First-principles data

Task: estimate the DFT-r2SCAN result for Ru2TaVO8 (Imm2) (+2.4% biaxial strain in the (010) plane).
Answer: maximum distance from V to its first-shell neighbors 2.148 angstrom and strain component in the direction normal to (010) -1.417 %

Task: estimate the DFT-HSE06 result for SrSbVO5 (P-1, #2) (under biaxial strain of -1% in the (100) plane).
Answer: maximum distance from V to its first-shell neighbors 1.753 angstrom and strain component in the direction normal to (100) 0.407 %

Q: What does DFT-r2SCAN give for Nb2VNi (Ama2, #40) (ε_[010] = -1.6%, uniaxial)?
A: The maximum distance from V to its first-shell neighbors is 3.047 angstrom and the mean lateral strain ε_lat is 0.527 %.

Task: estimate the DFT-r2SCAN result for V2MoO8 (Cmm2, #35) (under biaxial strain of +2% in the (010) plane).
Answer: maximum distance from V to its first-shell neighbors 1.973 angstrom and strain component in the direction normal to (010) -1.109 %

Q: What does DFT-PBEsol give for VTe (Cmcm, #63) (under biaxial strain of +2% in the (001) plane)?
A: The maximum distance from V to its first-shell neighbors is 2.793 angstrom and the strain component in the direction normal to (001) is -3.191 %.

Task: estimate the DFT-r2SCAN result for BaVAs2O8 (C2/m, #12) (under biaxial strain of +0.5% in the (001) plane).
Answer: maximum distance from V to its first-shell neighbors 1.952 angstrom and strain component in the direction normal to (001) -0.283 %

Task: estimate the DFT-r2SCAN result for NbV3O10 (P1, #1) (under an applied pressure of 1.5 GPa).
Answer: maximum distance from V to its first-shell neighbors 2.058 angstrom and relative volume variation -1.878 %

Task: estimate the r2SCAN+D3(BJ) result for Mo2WVSe5Te3 (Pm, #6) (under an applied pressure of 4.5 GPa).
Answer: maximum distance from V to its first-shell neighbors 2.645 angstrom and relative volume variation -8.048 %

Q: What does DFT-r2SCAN give for V4Pd (Fmmm, #69) (under an applied pressure of 4 GPa)?
A: The maximum distance from V to its first-shell neighbors is 3.077 angstrom and the relative volume variation is -1.912 %.

Q: What does DFT-r2SCAN give for HfZrV6Ge4 (Amm2, #38) (under biaxial strain of -1.2% in the (001) plane)?
A: The maximum distance from V to its first-shell neighbors is 3.263 angstrom and the strain component in the direction normal to (001) is 0.832 %.

Task: estimate the r2SCAN+D3(BJ) result for WV2MoSe8 (Cm, #8) (under biaxial strain of -2.4% in the (100) plane).
Answer: maximum distance from V to its first-shell neighbors 2.474 angstrom and strain component in the direction normal to (100) 1.502 %

Task: estimate the DFT-r2SCAN result for Ti3VB4 (Cm) (+0.75% uniaxial strain along [100]).
Answer: maximum distance from V to its first-shell neighbors 2.504 angstrom and mean lateral strain ε_lat -0.135 %